Simulation summary

Sr-Cu compound SrCu3 in P63/mmc, hexagonal / GGA-PBEsol / bulk modulus: 62 GPa
Rh-Ni-Cu-Ga compound RhNiCuGa in F-43m, cubic / GGA-PBEsol / bulk modulus: 205 GPa
Zr3MoC2N2 in Cm, monoclinic / GGA-PBEsol / bulk modulus: 263 GPa
cobalt vanadium sulfide (CoV2S4) in C2/m, monoclinic / PET-OMat-S (machine-learned potential) / bulk modulus: 99 GPa
Mn-Fe-Ni compound MnFe2Ni3 in C2/m, monoclinic / MACE-MPA-0 (machine-learned potential) / bulk modulus: 152 GPa
half-Heusler ZrNiGe in F-43m, cubic / MACE-MPA-0+D3(BJ) (machine-learned potential) / bulk modulus: 163 GPa
Ca-Ag-Au-Bi compound Ca4Ag2AuBi in R-3m, rhombohedral / GGA-PBEsol / bulk modulus: 45 GPa
W-Ir-Al compound WIr2Al in P4/mmm, tetragonal / r²SCAN / bulk modulus: 302 GPa
tungsten aluminum indium oxide (W4Al3InO16) in P-1, triclinic / CHGNet 0.3.0 (machine-learned potential) / bulk modulus: 178 GPa
NaAlSnPbO6 in R3, rhombohedral / SevenNet-0 (machine-learned potential) / bulk modulus: 111 GPa
Rh-In-Sn compound Rh2In2Sn in P-3m1, trigonal / GGA-PBEsol / bulk modulus: 137 GPa
Co-Pt-Ni compound Co2PtNi2 in R-3m, rhombohedral / EAM (force field) / bulk modulus: 176 GPa
HgAsP in P3m1, trigonal / GGA-PBEsol / bulk modulus: 18 GPa
EuZnAl3 in F222 / r²SCAN / bulk modulus: 62 GPa
calcium peroxide (CaO2) in Immm, orthorhombic / GAM / bulk modulus: 89 GPa
HfTiNi2Si2 in R3m / GGA-PBEsol / bulk modulus: 168 GPa
Mg3Cd3SSe5 in Cm, monoclinic / r²SCAN / bulk modulus: 52 GPa
barium iodide (BaI4) in P-1, triclinic / GGA-PBEsol / bulk modulus: 11 GPa
titanium indium selenide (Ti3In2Se6) in C2/m, monoclinic / MACE-MPA-0 (machine-learned potential) / bulk modulus: 30 GPa
hafnium vanadium cobalt silicide (Hf3VCo4Si4) in Pm, monoclinic / SevenNet-0 (machine-learned potential) / bulk modulus: 195 GPa
Zn3CdHgSeTe4 in Pm, monoclinic / Stillinger-Weber (force field) / bulk modulus: 53 GPa
gupeiite (triiron silicide) / r²SCAN (remark: doubtful) / bulk modulus: 180 GPa
W-Ru-Ir-Cu compound W2RuIr4Cu in P3m1, trigonal / GGA-PBEsol / bulk modulus: 322 GPa
GeSb4Se4 in P-3m1, trigonal / LDA / bulk modulus: 51 GPa
Na3Cu3P2Se4S4 in P1, triclinic / PET-OMat-S+D3(BJ) (machine-learned potential) / bulk modulus: 40 GPa
V-W-Ru compound V4WRu in P4/mmm, tetragonal / GGA-PBEsol / bulk modulus: 248 GPa
Co2NiAl3 in Cmmm / r²SCAN / bulk modulus: 178 GPa
Sr-Ca-Pt-Au compound SrCaPtAu in F-43m, cubic / GGA-PBEsol / bulk modulus: 60 GPa
Hg2Zn2S2TeSe in Cm, monoclinic / Stillinger-Weber (force field) / bulk modulus: 70 GPa
Cs2Pb2STe2 in C2/m, monoclinic / GGA-PBEsol / bulk modulus: 13 GPa
In4PAsBiSb in Pm, monoclinic / PET-OMAD-S (machine-learned potential) / bulk modulus: 46 GPa
Hf3CSb in Cmcm, orthorhombic / GGA-PBEsol / bulk modulus: 155 GPa